reaction [Sn(H₂O)₅]²⁺ + C₃H₄N₂ ⇌ [Sn(C₃H₄N₂)(H₂O)₃]²⁺ + 2 H₂O in aqueous solution, ligand, in any protonation state: imidazole / ωB97M-V/SMD//B3LYP-D4 with 12 explicit outer waters plus a DLPNO-CCSD(T) correction found without them (remark: the same calculation in ωB97M-V/SMD missed its lab check; the method's mean absolute error on like measurements is 2.3 log units) / base-10 logarithm of the binding constant K at 25 °C: 1.2